compound  case  method  remark  bonded Zn–O distance [Å]  zinc–carbon bond distance to the adsorbate [Å]
hydroxylated wz-ZnO(0001) (5.6 μ-OH nm⁻²)  surface Zn atom (bonded to 3 O, and to C of the adsorbate; 1.1 Å below the adsorbate-free surface's top heavy atom) beside reacted GaMe3 (split into C2H6Ga (on O) and CH3 (on Zn)), coverage 0.92 per nm²  r2SCAN+rVV10  the slab has an unscreened polarization field; other products may be lower  2.02  2.01